First-principles data

When Ge₂Bi₂Te₅ (P1, #1) (P1 atomic arrangement with 61% mixed pairs) is calculated with DFT-HSE06, the E − E(Cm ordering) is 1.159 meV atom⁻¹.

We ran DFT-PBEsol on Sr₃Ag₂Zn₂As₄ (P3̄m1, #164) and found that its formation enthalpy is -0.71 eV atom⁻¹.

When CSe₂ (P4₂/mnm, #136) (at a pressure of 0.5 GPa, P41212 starting geometry) is calculated with HLE16, the theoretical band gap Eg is 2.65 eV.

When MgBe₃SeTe₃ (R3m, #160) is calculated with DFT-PBEsol (remark: without LO-TO splitting), the ω_max(Γ) is 523 1/cm.

When RuAg₇ (I4/mmm, #139) is calculated with DFT (LDA) (remark: doubtful: it includes the strain energy of another functional's geometry), the formation enthalpy is 0.29 eV atom⁻¹.

We ran MS0 on RuNiAl₂ (P4/mmm, #123) and found that its formation enthalpy is -0.78 eV atom⁻¹.

We ran EV93 on Co₅AlCu (I4mm, #107) (-0.8% biaxial strain parallel to (001)) and found that its magnetic moment is 1.00 μB/atom.

When inverse Heusler Fe₂CoGe (uniaxial strain ε = +1% along [001]) is calculated with DFT-PBEsol, the calculated density is 9.028 g/cc, the nearest-neighbor distance averaged over all atoms is 2.440 angstrom, the shortest bond length from Co to its first coordination sphere is 2.440 angstrom, the maximum first-shell bond length around cobalt is 2.440 angstrom and the mean lateral strain ε_lat is -0.410 %.

We ran v2-sregTM on YFe₃Ni₂ (P6/mmm, #191) and found that its D(E) averaged from about 0.2 eV below to about 0.2 eV above EF is 0.811 states/eV per atom, its near-EF spin polarization is -45.50 % and its highest spin magnetic moment among all atomic sites is 2.393 μB.

We ran DFT-r2SCAN on Y₂Fe₃Al (R3̄m, #166) and found that its magnetic moment is 0.00 μB/atom.

We ran PET-OMat-S (machine-learned potential) on ZnSnBi₂ (P4/mmm, #123) and found that its lowest ω_opt(Γ) (< 0 if imaginary) is 27.82 1/cm.

When PtCoO₂ (R3̄m, #166) (uniaxial strain ε = +3% along [0001]) is calculated with rSCAN, the D(E) averaged from about 0.2 eV below to about 0.2 eV above EF is 0.231 states/eV per atom and the mean magnitude of the group velocity on the Fermi surface is 4.828 10⁵ m/s.